Computed values

- rhombohedral La3YO6 (R-3, rhombohedral): r2SCAN largest eigenvalue of κ_lat (r2SCAN, phonon BTE, T = 300 K) 7.62 W/(m·K)
- monoclinic CeHf7O16 (C2, monoclinic), temperature: 300: r2SCAN largest eigenvalue of κ_lat (r2SCAN, phonon BTE, T = 300 K) 7.26 W/(m·K), mean κ_lat at 300 K with no phonon–isotope scattering (r2SCAN phonon BTE) 6.16 W/(m·K), four-phonon scattering fraction for heat-carrying modes at 300 K from the Boltzmann transport equation with r2SCAN 3.6 %, κ-weighted median phonon MFP (r2SCAN, BTE, 300 K) 34.9 nm, r2SCAN-BTE κ_l ∥ a at 300 K 7.25 W/(m·K), b-axis κ_l at T = 300 K obtained by solving the BTE with the r²SCAN functional 4.34 W/(m·K)
- tetragonal ZnGa2GeP4 (I-42m, tetragonal), temperature: 300: r2SCAN largest eigenvalue of κ_lat (r2SCAN, phonon BTE, T = 300 K) 57.10 W/(m·K), mean κ_lat at 300 K with no phonon–isotope scattering (r2SCAN phonon BTE) 61.08 W/(m·K), four-phonon scattering fraction for heat-carrying modes at 300 K from the Boltzmann transport equation with r2SCAN 9.8 %, κ-weighted median phonon MFP (r2SCAN, BTE, 300 K) 607.1 nm, r2SCAN-BTE κ_l ∥ a at 300 K 55.73 W/(m·K), b-axis κ_l at T = 300 K obtained by solving the BTE with the r²SCAN functional 55.73 W/(m·K)
- rhombohedral TlInSeS (R3m, rhombohedral), temperature: 300: r2SCAN+rVV10 largest eigenvalue of κ_lat (r2SCAN, phonon BTE, T = 300 K) 1.16 W/(m·K), mean κ_lat at 300 K with no phonon–isotope scattering (r2SCAN phonon BTE) 1.06 W/(m·K), four-phonon scattering fraction for heat-carrying modes at 300 K from the Boltzmann transport equation with r2SCAN 18.1 %, κ-weighted median phonon MFP (r2SCAN, BTE, 300 K) 4.4 nm, r2SCAN-BTE κ_l ∥ a at 300 K 1.16 W/(m·K), b-axis κ_l at T = 300 K obtained by solving the BTE with the r²SCAN functional 1.16 W/(m·K)
- rhombohedral zinc orthogermanate (Zn2GeO4) (R-3, rhombohedral), temperature: 300: r2SCAN largest eigenvalue of κ_lat (r2SCAN, phonon BTE, T = 300 K) 6.96 W/(m·K), mean κ_lat at 300 K with no phonon–isotope scattering (r2SCAN phonon BTE) 4.74 W/(m·K), four-phonon scattering fraction for heat-carrying modes at 300 K from the Boltzmann transport equation with r2SCAN 12.9 %, κ-weighted median phonon MFP (r2SCAN, BTE, 300 K) 46.0 nm, r2SCAN-BTE κ_l ∥ a at 300 K 3.56 W/(m·K), b-axis κ_l at T = 300 K obtained by solving the BTE with the r²SCAN functional 3.56 W/(m·K)
- orthorhombic LiBe2AlS4 (Pna21, orthorhombic): r2SCAN largest eigenvalue of κ_lat (r2SCAN, phonon BTE, T = 300 K) 28.93 W/(m·K)
- K4Zn7Sn6Sb10 (R3c), temperature: 300: r2SCAN largest eigenvalue of κ_lat (r2SCAN, phonon BTE, T = 300 K) 0.47 W/(m·K), mean κ_lat at 300 K with no phonon–isotope scattering (r2SCAN phonon BTE) 0.47 W/(m·K), four-phonon scattering fraction for heat-carrying modes at 300 K from the Boltzmann transport equation with r2SCAN 21.0 %, κ-weighted median phonon MFP (r2SCAN, BTE, 300 K) 26.8 nm, r2SCAN-BTE κ_l ∥ a at 300 K 0.47 W/(m·K), b-axis κ_l at T = 300 K obtained by solving the BTE with the r²SCAN functional 0.47 W/(m·K)
- orthorhombic Ag4Bi2O5 (Pnna, orthorhombic), temperature: 300: r2SCAN+rVV10 largest eigenvalue of κ_lat (r2SCAN, phonon BTE, T = 300 K) 1.20 W/(m·K), mean κ_lat at 300 K with no phonon–isotope scattering (r2SCAN phonon BTE) 0.99 W/(m·K), four-phonon scattering fraction for heat-carrying modes at 300 K from the Boltzmann transport equation with r2SCAN 16.3 %, κ-weighted median phonon MFP (r2SCAN, BTE, 300 K) 8.2 nm, r2SCAN-BTE κ_l ∥ a at 300 K 1.20 W/(m·K), b-axis κ_l at T = 300 K obtained by solving the BTE with the r²SCAN functional 0.84 W/(m·K)
- hexagonal Y2InGa3O9 (P63cm, hexagonal), temperature: 300: r2SCAN largest eigenvalue of κ_lat (r2SCAN, phonon BTE, T = 300 K) 12.98 W/(m·K), mean κ_lat at 300 K with no phonon–isotope scattering (r2SCAN phonon BTE) 10.66 W/(m·K), four-phonon scattering fraction for heat-carrying modes at 300 K from the Boltzmann transport equation with r2SCAN 3.7 %, κ-weighted median phonon MFP (r2SCAN, BTE, 300 K) 72.5 nm, r2SCAN-BTE κ_l ∥ a at 300 K 9.28 W/(m·K), b-axis κ_l at T = 300 K obtained by solving the BTE with the r²SCAN functional 9.28 W/(m·K)
- BeSeO4 (P3121): r2SCAN+rVV10 largest eigenvalue of κ_lat (r2SCAN, phonon BTE, T = 300 K) 9.70 W/(m·K)
- rhombohedral tungsten(IV) oxide (WO2) (R3m, rhombohedral), temperature: 300: r2SCAN+rVV10 largest eigenvalue of κ_lat (r2SCAN, phonon BTE, T = 300 K) 268.01 W/(m·K), mean κ_lat at 300 K with no phonon–isotope scattering (r2SCAN phonon BTE) 193.41 W/(m·K), four-phonon scattering fraction for heat-carrying modes at 300 K from the Boltzmann transport equation with r2SCAN 1.8 %, κ-weighted median phonon MFP (r2SCAN, BTE, 300 K) 208.5 nm, r2SCAN-BTE κ_l ∥ a at 300 K 268.01 W/(m·K), b-axis κ_l at T = 300 K obtained by solving the BTE with the r²SCAN functional 268.01 W/(m·K)
- rhombohedral ZnAs2Cl2 (R-3m, rhombohedral), temperature: 300: r2SCAN+D4 largest eigenvalue of κ_lat (r2SCAN, phonon BTE, T = 300 K) 8.51 W/(m·K), mean κ_lat at 300 K with no phonon–isotope scattering (r2SCAN phonon BTE) 5.81 W/(m·K), four-phonon scattering fraction for heat-carrying modes at 300 K from the Boltzmann transport equation with r2SCAN 15.0 %, κ-weighted median phonon MFP (r2SCAN, BTE, 300 K) 34.7 nm, r2SCAN-BTE κ_l ∥ a at 300 K 8.51 W/(m·K), b-axis κ_l at T = 300 K obtained by solving the BTE with the r²SCAN functional 8.51 W/(m·K)